| compound | symmetry | method | result |
|---|---|---|---|
| MgSO4·H2O | C2/c | r2SCAN | αe 2.41; e⁻ polaron binding energy 197 meV; effective mass of the electron polaron 0.82 m₀; hole–LO-phonon Fröhlich coupling αh 8.09; ⟨ħω_LO⟩ 79 meV |
| La2MoO6 | P2_1/c | r2SCAN | αe 4.09; e⁻ polaron binding energy 277 meV; effective mass of the electron polaron 6.1 m₀; hole–LO-phonon Fröhlich coupling αh 6.09; ⟨ħω_LO⟩ 64 meV |
| ThTa2O7 | C2/m | r2SCAN | αe 2.66; e⁻ polaron binding energy 203 meV; effective mass of the electron polaron 2.3 m₀; ⟨ħω_LO⟩ 75 meV |
| LiMg4Os2H13 | P63/mmc | r2SCAN | αe 3.05; e⁻ polaron binding energy 154 meV; effective mass of the electron polaron 2.0 m₀; ⟨ħω_LO⟩ 48 meV |
| SrCaZnAsP | Cmc2_1 | r2SCAN | αe 0.781; e⁻ polaron binding energy 23 meV; effective mass of the electron polaron 0.41 m₀; hole–LO-phonon Fröhlich coupling αh 0.785; hole polaron binding energy 23 meV; polaron-renormalized hole effective mass 0.47 m₀ |
| Li3Y(BO3)2 | P2_1/c | r2SCAN | αe 2.61; e⁻ polaron binding energy 197 meV; effective mass of the electron polaron 1.1 m₀; hole–LO-phonon Fröhlich coupling αh 6.43; ⟨ħω_LO⟩ 73 meV |
| LaCu3Te3 | R-3 | r2SCAN+rVV10 and r2SCAN | αe 0.605; e⁻ polaron binding energy 11 meV; effective mass of the electron polaron 0.59 m₀; hole–LO-phonon Fröhlich coupling αh 0.497; hole polaron binding energy 8.7 meV; polaron-renormalized hole effective mass 0.44 m₀ |
| RhSi3P2 | P1 | r2SCAN | αe 0.103; e⁻ polaron binding energy 4.1 meV; effective mass of the electron polaron 0.32 m₀; hole–LO-phonon Fröhlich coupling αh 0.117; hole polaron binding energy 4.7 meV; polaron-renormalized hole effective mass 0.54 m₀ |
| Ba2GaSbO6 | Fm-3m | r2SCAN | αe 1.04; e⁻ polaron binding energy 68 meV; effective mass of the electron polaron 0.22 m₀; hole–LO-phonon Fröhlich coupling αh 3.16; hole polaron binding energy 212 meV; polaron-renormalized hole effective mass 3.7 m₀ |
| TiRhAs | F-43m | r2SCAN | αe 0.283; e⁻ polaron binding energy 11 meV; effective mass of the electron polaron 0.66 m₀; hole–LO-phonon Fröhlich coupling αh 0.328; hole polaron binding energy 12 meV; polaron-renormalized hole effective mass 0.87 m₀ |
| Cs4Zn3F10 | Cmce | r2SCAN | αe 4.62; e⁻ polaron binding energy 152 meV; effective mass of the electron polaron 1.6 m₀; hole–LO-phonon Fröhlich coupling αh 30.5; ⟨ħω_LO⟩ 31 meV |
| TlPrTe2 | R-3m | r2SCAN+rVV10 and r2SCAN | αe 1.56; e⁻ polaron binding energy 25 meV; effective mass of the electron polaron 0.80 m₀; hole–LO-phonon Fröhlich coupling αh 0.827; hole polaron binding energy 13 meV; polaron-renormalized hole effective mass 0.24 m₀ |